DFT results

HSE06 gives AlGa5N4As2 (#8) a calculated energy band gap of 0.00 eV.
PBE0 gives Al2In3Sb3As2 (#8) (at a pressure of 0.5 GPa) a calculated energy band gap of 1.44 eV.
optPBE-vdW predicts that HfCu2Te3 (#11) (remark: doubtful: the gap is so narrow that the bands may be crossed or inverted) has a calculated energy band gap of 0.08 eV.
HISS predicts that C14 Cr2Ti (#194) ((0001) in-plane biaxial strain of -1%) has a calculated energy band gap of 0.00 eV.
HSE06 predicts that Pb2Se3 (R-3c) (-1% biaxial strain in the (0001) plane) has a calculated energy band gap of 0.00 eV.
HISS predicts that ZnSnHg3Te5 (#160) (at the lattice parameters of Pb3SnZnTe5) (remark: doubtful: a control may not isolate what it is meant to, or may not be quite as described) has a calculated energy band gap of 0.00 eV.
optB88-vdW gives CuAg9 (#12) (+2% strain applied along the [001] axis) a calculated energy band gap of 0.00 eV.
rev-vdW-DF2 gives Al6CuRu2 (#12) (Immm ordered phase) a calculated energy band gap of 0.00 eV.
PBEsol+D3 predicts that SnO (tin(II) oxide) (#31) ((100) in-plane biaxial strain of -1.5%) has a calculated energy band gap of 1.07 eV. Experimentally, unstrained SnO (P4/nmm) has a band gap of 0.7 eV (indirect, approximate).
r2SCAN gives FeLaSi (#129) ((100) in-plane biaxial strain of -3%) a calculated energy band gap of 0.00 eV.
BLYP gives GaFeMo (#107) (remark: doubtful) a calculated energy band gap of 0.00 eV.
r2SCAN gives ZnPt6Nb (#65) a calculated energy band gap of 0.00 eV.
GW (G0W0@HSE06) gives Ag2ZnSnS4 (AZTS) (#40) a calculated energy band gap of 1.23 eV.
DD-r2SCANH gives C3H20Cl2N2O5Pt (P-1) (at 2 GPa) a calculated energy band gap of 5.56 eV.
LDA (VWN) predicts that Cu2SrGeS4 (#121) has a calculated energy band gap of 0.74 eV. Experiment gives Cu2SrGeS4 (trigonal) a band gap of 2.8 eV.
HSE06 gives InB2Al2P5 (C2221) a calculated energy band gap of 1.27 eV.
evGW@r2SCAN gives NbTaSrBa3O9 (#156) ((0001) in-plane biaxial strain of +3%) a calculated energy band gap of 5.21 eV.
GW (G0W0@PBEsol) predicts that tetragonal BIT has a calculated energy band gap of 2.24 eV. In the lab, Bi4Ti3O12 (phase not stated) shows a band gap of 3.2 eV.
rev-vdW-DF2 predicts that GeSe3 (#11) has a calculated energy band gap of 0.00 eV. As measured, GeSe3 (amorphous) has an optical gap of 2.09 eV (film, PECVD, as-deposited, contains hydrogen, Tauc plot).
HSE06 predicts that Be3CdMg3S7 (R3m) has a calculated energy band gap of 3.35 eV.
GFN1-xTB (tight binding) gives Nb2WS6 (#187) (at a pressure of 1.5 GPa) (remark: doubtful: it relaxed to a cell whose proportions differ from the given one's by over 8%) a calculated energy band gap of 0.00 eV.
HSE06+D3(BJ) predicts that NSe2 (#204) has a calculated energy band gap of 0.60 eV.
HSE06 gives Mo2Sn2Se3Te5 (#8) (at a pressure of 8 GPa) a calculated energy band gap of 0.00 eV.
r2SCANh gives Ba2TlNbO6 (R-3) a calculated energy band gap of 3.53 eV.